Formula	Symmetry	Case	Functional	Result
Ba7TiSn6O21	R-3	-	HSE06	bandgap calculated with spin–orbit coupling (SOC) 3.40 eV; calculated density 7.08 g/cm3; decomposition energy (negative if stable) 1 meV per atom
Li2Hg2Te3	Imm2	temperature: 300, carriers: electrons, doping: 19	derived from HSE06 and from r2SCAN's bands with HSE06's correction to the gap (with spin-orbit coupling)	bandgap calculated with spin–orbit coupling (SOC) 0.99 eV
ZnBe2S3	Cmc21	-	derived from HSE06 and from r2SCAN's bands fitted to HSE06's (with spin-orbit coupling)	bandgap calculated with spin–orbit coupling (SOC) 4.72 eV
YHTe	P-6m2	temperature: 300, carriers: holes, doping: 19	r2SCAN's bands with HSE06's correction to the gap (with spin-orbit coupling)	bandgap calculated with spin–orbit coupling (SOC) 2.13 eV
CuZn2GaS4	I-4	temperature: 300, bands: hse06, carriers: holes, doping: 19	derived from HSE06 and from r2SCAN's bands fitted to HSE06's (with spin-orbit coupling)	bandgap calculated with spin–orbit coupling (SOC) 2.46 eV
Cs2TlAsO3	R3m	temperature: 300, carriers: holes, doping: 19	derived from HSE06 and from r2SCAN's bands with HSE06's correction to the gap (with spin-orbit coupling)	bandgap calculated with spin–orbit coupling (SOC) 2.18 eV
TlRa2NbO6	Fm-3m	temperature: 300, carriers: electrons, doping: 19	r2SCAN's bands with HSE06's correction to the gap (with spin-orbit coupling)	bandgap calculated with spin–orbit coupling (SOC) 3.48 eV
ordered PdBr0.5Cl1.5	P1	temperature: 300, bands: hse06, carriers: holes, doping: 19	derived from HSE06 and from r2SCAN's bands fitted to HSE06's (with spin-orbit coupling)	bandgap calculated with spin–orbit coupling (SOC) 1.86 eV